DFT results

| crystal | symmetry | case | method | remark | result |
|---|---|---|---|---|---|
| In2Al4O9 | P-3c1 | point defect Li_{i} | DFT (r2SCAN) | may include the filling of a band | single-atom lithium binding energy in the host -0.83 eV; single-Li insertion potential -0.83 V |
| Ba2SiTe4(10-1) surface | P21/m | - | DFT (r2SCAN) | - | IP 4.21 eV |
| GaAlO2 | R-3m | - | DFT (r2SCAN) | - | modulus of rigidity (G) 134 GPa; elastic modulus (E) 320 GPa |
| RbErHgTe3(100) surface | Cmcm | - | r2SCAN+rVV10 | a learned potential puts a cut that couldn't be used 0.06 J/m² lower; 4f levels left out | ionisation potential from a semi-local functional 4.38 eV; electron affinity at the semilocal level 3.18 eV |
| Sc4Rh7Ge6(100) surface | Im-3m | - | DFT (r2SCAN) | - | γ_surf 1.95 J/m^2 |
| Ba2PtSn6 | Amm2 | - | r2SCAN+rVV10 | - | density 7.13 g/cm3; energy relative to the most stable decomposition products 109 meV atom⁻¹; cohesion energy 4.04 eV per atom; DOS(EF) 0.42 per eV per atom |
| LiNi2Sn | Fm-3m | - | DFT (r2SCAN) | - | density 7.69 g/cm3; energy relative to the most stable decomposition products 20 meV atom⁻¹; cohesion energy 3.76 eV per atom; DOS(EF) 0.57 per eV per atom |
| Ag2CdSnTe3S(001) surface | Cm | - | r2SCAN+rVV10 | may be polar | γ_surf 0.73 J/m^2 |
| NiFeS4(010) surface | P21/c | - | DFT (r2SCAN) | - | IP 4.71 eV |
| MoBe4Cd3Sn8P16 | I-4 | - | DFT (r2SCAN) | - | ΔHf -0.17 eV per atom |
| FeSi4P4 | P1 | - | r2SCAN+rVV10 | - | net spin moment 0.00 Bohr magnetons per atom |
| CdBeGe2N4(103) surface | I-4 | - | DFT (r2SCAN) | may be polar | γ_surf 1.90 J/m^2 |